First-principles data

strontium beryllium oxide Sr3BeO4 (space group Pnma) by r2SCAN+rVV10 -> net magnetic moment 0.00 μB per atom
Sr4CuFeGe2O12 (space group P4/mmm) by DFT (r2SCAN) (remark: the magnetic order is undecided) -> net magnetic moment 0.00 μB per atom
Li2Ni2(SO4)3 (space group C2/c) by r2SCAN+U -> net magnetic moment 0.00 μB per atom
Zn2FeRu(P2O7)2 (space group P-1) by r2SCAN+D4 -> net magnetic moment 0.00 μB per atom
disodium disilicate (Na2Si2O5) (space group Pbcm) by DFT (r2SCAN) -> net magnetic moment 0.00 μB per atom
KIr4Al3Sn intermetallic (space group P4/nmm) by r2SCAN+rVV10 -> net magnetic moment 0.00 μB per atom
Mg3GeTe (space group Pmm2) by r2SCAN+rVV10 -> net magnetic moment 0.00 μB per atom
LuSc2WRu4 (space group R-3m) by DFT (r2SCAN) -> net magnetic moment 0.00 μB per atom
TiPd8 (space group I4/mmm) by DFT (r2SCAN) -> net magnetic moment 0.00 μB per atom
tantalum tungsten sulfide Ta2WS6 (space group P63/mcm) by DFT (r2SCAN) -> net magnetic moment 0.00 μB per atom
RhBO3 (space group R-3c) by B3LYP -> net magnetic moment 0.00 μB per atom
LiNiTi(PO4)2 (space group P21/m) by r2SCAN+U -> net magnetic moment 0.00 μB per atom
cobalt nickel silicide CoNiSi (space group Pnma) by DFT (r2SCAN) (remark: the magnetic order is undecided) -> net magnetic moment 0.00 μB per atom
gadolinium scandium oxide Gd13Sc3O24 (space group R-3) by DFT (r2SCAN) (remark: the magnetic order is undecided) -> net magnetic moment 0.17 μB per atom
SrHf2TiN4 (space group R-3m) by DFT (r2SCAN) -> net magnetic moment 0.00 μB per atom
Cs2MgP2S6 (space group P21/c) by r2SCAN+rVV10 -> net magnetic moment 0.00 μB per atom